{"compound": "NiBaPoO6", "space_group": "P312", "method": "r²SCAN+rVV10", "atomic volume [Å3/atom]": 14.9}
{"compound": "Ba defect in Ga24In12N36 (layer thickness 30 nm)", "method": "HSE06 multiphonon and radiative capture in SRH statistics", "base-10 logarithm of the SRH lifetime τ_SRH [s]": -8.38}